Calculated properties

## dissociation of adsorbed NH into adsorbed H and N on Ir(111)
harmonic transition-state theory on optB88-vdW//rev-vdW-DF2 results
remark: the same calculation in rev-vdW-DF2 missed its lab check on barriers
log10(k_1/s⁻¹), forward step, T = 200 °C: 1.6
log10(k_1/s⁻¹), forward step, T = 300 °C: 3.6
log10(k_1/s⁻¹), forward step, T = 400 °C: 5.1
log10 of the backward rate constant in site⁻¹ s⁻¹ at 300 °C and unit coverages: 4.4

## decomposition of surface-bound CH3C(O)2CHC(CH3)O to surface-bound CH3C(O)2CHC(CH2)O and hydrogen adatom on Ru(10-15)
harmonic transition-state theory on RPBE//rev-vdW-DF2 results
log10(k_1/s⁻¹), forward step, T = 200 °C: 9.3
log10(k_1/s⁻¹), forward step, T = 300 °C: 9.9
log10(k_1/s⁻¹), forward step, T = 400 °C: 10.3
log10 of the backward rate constant in site⁻¹ s⁻¹ at 300 °C and unit coverages: 5.0